DFT results

When H in an interstitial position in cubic zinc telluride (q = +1, C3v) is calculated with HSE06 at r2SCAN's lattice, the H–Te bond length at the defect (64-site supercell, single k-point) is 1.670 Å.